{"formula": "Al4C2SO", "sg": "Pm", "xc": "MACE-MPA-0 (machine-learned potential)", "energy relative to the composition-weighted average of Al2CO and Al2CS in their R3m forms [meV/atom]": -3.708}